Relaxed structures from a DFT study of the aqueous cleavage of the Hf-O bond of Hf(OH)3-OHf(OH)3 (a cluster model of HfO2) by acid hydrolysis with H3O⁺; 4 further explicit waters, hydrolysis

They can include metastable forms and fragments. Learned potentials proposed many of the starting structures.

The reactants' complex (17 H, 2 Hf and 12 O atoms, charge +1, singlet), relaxed in B3LYP-D4 in a continuum of water:
31
pbc="F F F"
O -0.126 -0.555 2.102
Hf -1.306 0.973 1.355
O -3.107 0.409 0.608
O -0.485 2.767 0.76
O -0.467 0.315 -0.562
Hf 1.509 0.252 -1.391
O 3.481 0.396 -1.638
O 0.981 0.287 -3.298
O 2.069 -0.151 0.768
O -0.34 -2.771 0.453
O -2.454 -1.667 -0.987
O 1.362 2.386 -0.927
O 1.335 -1.95 -1.341
O -1.916 1.604 3.108
H -0.093 -0.689 3.06
H -3.896 0.432 1.168
H -0.416 3.502 1.386
H 0.646 2.644 -0.226
H 1.431 0.177 -4.145
H 1.311 -0.384 1.391
H -1.171 -2.563 -0.028
H -1.035 -0.385 -0.949
H 4.236 0.492 -1.044
H 2.833 -0.703 0.99
H -2.916 -0.982 -0.439
H -3.036 -1.868 -1.734
H -0.273 -2.047 1.124
H 0.702 -2.328 -0.63
H 1.127 -2.396 -2.178
H -2.161 1.921 3.981
H 2.174 2.881 -0.736

The products' complex (17 H, 2 Hf and 12 O atoms, charge +1, singlet), relaxed in B3LYP-D4 in a continuum of water:
31
pbc="F F F"
O -2.178 0.753 -0.472
Hf -1.11 2.001 -1.694
O -0.189 2.684 0.251
O -1.72 3.917 -1.866
O -1.842 1.405 -3.406
Hf 1.271 -0.762 1.681
O 0.863 -0.924 3.642
O 1.553 1.256 1.491
O -0.933 -0.418 1.457
O -0.516 -2.916 -1.142
O 3.138 -1.327 1.771
O 1.103 -0.795 -0.548
O 0.596 -2.932 1.333
O 0.827 1.399 -1.97
H -2.858 0.184 -0.862
H -0.77 3.077 0.919
H -1.436 4.597 -1.239
H 1.028 0.052 -1.09
H 2.438 1.642 1.424
H -1.423 0.033 0.685
H -1.475 -2.778 -1.208
H -2.181 1.098 -4.251
H 0.011 -0.784 4.077
H -1.485 -0.326 2.248
H 0.505 2.124 0.749
H 4.029 -1.685 1.757
H -0.301 -3.582 -1.815
H 1.278 -3.615 1.44
H 0.146 -3.111 0.468
H 1.119 1.203 -2.873
H 0.514 -1.469 -0.957

The products' complex (17 H, 2 Hf and 12 O atoms, charge +1, singlet), relaxed in B3LYP-D4 in a continuum of water:
31
pbc="F F F"
O -3.713 1.089 -1.835
Hf -1.728 1.248 -2.106
O -1.438 1.893 0.033
O -1.598 3.184 -2.627
O -1.607 0.47 -3.954
Hf 1.263 -0.552 1.531
O 0.445 -1.769 0.082
O -0.459 0.47 1.941
O -1.592 -0.786 -1.138
O 3.05 -1.98 1.136
O 2.393 -0.059 3.115
O 1.895 0.841 0.184
O 0.504 -2.234 2.938
O 0.507 1.076 -1.972
H -4.194 1.258 -1.013
H -1.139 2.801 0.187
H -2.245 3.884 -2.469
H 0.97 0.581 -2.664
H -1.084 0.235 2.641
H -2.381 -1.133 -0.697
H 3.172 -2.358 0.25
H -1.513 -0.463 -4.186
H 0.69 -2.667 -0.177
H -0.779 -1.192 -0.671
H -1.073 1.322 0.795
H 3.072 -0.517 3.627
H 3.931 -1.727 1.454
H 0.999 -2.47 3.739
H 0.154 -3.061 2.57
H 1.064 1.005 -1.121
H 2.435 1.612 0.407

The reactants' complex (17 H, 2 Hf and 12 O atoms, charge +1, singlet), relaxed in B3LYP-D4 in a continuum of water:
31
pbc="F F F"
O 0.253 -0.458 2.302
Hf -1.245 0.572 1.373
O -2.395 -1.058 0.966
O 0.15 2.364 1.286
O -0.43 0.336 -0.606
Hf 1.578 0.118 -1.432
O 3.376 -0.576 -2.006
O 1.116 0.999 -3.17
O 1.96 -1.106 0.458
O -2.644 1.97 0.167
O -1.129 -2.942 -0.486
O 2.074 1.781 -0.347
O 0.636 -1.837 -2.086
O -2.173 1.329 2.936
H 0.718 -0.089 3.067
H -3.102 -1.365 1.551
H 0.471 2.718 2.13
H 0.962 2.211 0.693
H 1.036 0.603 -4.048
H 1.32 -0.916 1.222
H -3.04 2.724 0.634
H -1.105 0.192 -1.286
H 3.954 -1.193 -1.538
H 2.009 -2.069 0.361
H -1.638 -2.269 0.045
H -1.797 -3.465 -0.953
H -2.337 2.309 -0.69
H 1.231 -2.538 -2.393
H -0.052 -2.271 -1.486
H -2.734 1.973 3.381
H 2.977 1.953 -0.044
